Computed values

AlN (F-43m), -3% biaxial strain in the (001) plane by PET-OMat-S (machine-learned potential) => ΔE vs. the undeformed cell 18.62 meV/atom, average in-plane stress (tensile positive) -9.677 GPa
zinc-blende SiGe (F-43m), +3.6% shear strain between [001] and [110] by PET-MAD-S 1.6 (machine-learned potential) => ΔE vs. the undeformed cell 4.991 meV/atom, τ 2.087 GPa
TiPtSi (F$\bar{4}$3m), -0.5% (001) biaxial strain by PBEsol => ΔE vs. the undeformed cell 0.617 meV/atom, average in-plane stress (tensile positive) -1.098 GPa
ZrS$_3$ (zirconium trisulfide) (P2$_1$/m), +2.25% [100] uniaxial strain, lateral dimensions fixed by rev-vdW-DF2 => ΔE vs. the undeformed cell 3.233 meV/atom, σ (uniaxial, tension positive) 2.139 GPa
Ag$_3$PS$_4$ (silver thiophosphate) (P$\bar{4}$3m), +1.5% (111) biaxial strain by r2SCAN => ΔE vs. the undeformed cell 2.107 meV/atom, average in-plane stress (tensile positive) 1.028 GPa
Rb4SeTe (R-3m), -3.6% biaxial strain in the (11-20) plane by LDA => ΔE vs. the undeformed cell 9.059 meV/atom, average in-plane stress (tensile positive) -0.969 GPa
TaAs (tantalum arsenide) (I4$_1$md), +3% [001]/[110] shear strain by LDA => ΔE vs. the undeformed cell 4.228 meV/atom, τ 2.768 GPa
PbTe (lead telluride) (P6$_3$/mmc), +0.8% uniaxial strain parallel to [11$\bar{2}$0] by GFN1-xTB (tight binding) => ΔE vs. the undeformed cell 0.221 meV/atom, σ (uniaxial, tension positive) 0.350 GPa
HfSnO$_4$ (C2/c), +0.75% (100) biaxial strain by PBEsol => ΔE vs. the undeformed cell 1.605 meV/atom, average in-plane stress (tensile positive) 2.998 GPa
chalcopyrite cadmium germanium phosphide, -1% (110) biaxial strain by MACE-MPA-0 (machine-learned potential) => ΔE vs. the undeformed cell 1.461 meV/atom, average in-plane stress (tensile positive) -1.009 GPa
Tl$_2$Pb$_2$S$_3$ (C2/m), ε$_{biax}$ = +2% in the (001) plane, all other strains zero by r2SCAN+rVV10 => ΔE vs. the undeformed cell 6.246 meV/atom, average in-plane stress (tensile positive) 1.706 GPa
zincblende boron nitride, ε$_{biax}$ = +2.4% in the (110) plane, all other strains zero by GFN1-xTB (tight binding) => ΔE vs. the undeformed cell 20.85 meV/atom, average in-plane stress (tensile positive) 22.46 GPa
MoP2 (C2/m), -3% biaxial strain in the (001) plane by r2SCAN+D3(BJ) => ΔE vs. the undeformed cell 32.75 meV/atom, average in-plane stress (tensile positive) -12.85 GPa
BaSiN$_2$ (I$\bar{4}$2d), +0.8% (110) biaxial strain by BLYP => ΔE vs. the undeformed cell 0.856 meV/atom, average in-plane stress (tensile positive) 1.105 GPa
CaZn3SeTe3 (R3m), +1.6% biaxial strain in the (0001) plane, other dimensions held by r2SCAN => ΔE vs. the undeformed cell 4.814 meV/atom, average in-plane stress (tensile positive) 1.531 GPa
Sr$_2$CrNbO$_6$ (C2/m), +1% uniaxial strain parallel to [010] by PET-OMat-S+D3(BJ) (machine-learned potential) (remark: not the ground state) => ΔE vs. the undeformed cell 0.887 meV/atom, σ (uniaxial, tension positive) 2.292 GPa